Calculated properties

Q: What does HSE give for Ca substituting for Mo in gamma-MoC (space group P-6m2) (1 in 18)?
A: The density of states within about 0.4 eV of the Fermi level is 0.266 states/eV per atom.

Task: estimate the vdW-DF-C09 result for Co substituting for Mn (4-fold site) in LaMn7O12 (space group Im-3) (1 in 14).
Answer: density of states within about 0.4 eV of the Fermi level 0.436 states/eV per atom, spin polarisation near the Fermi level -18.94 %, net spin moment of the cell 51.17 μB and largest spin moment on one atom 3.808 μB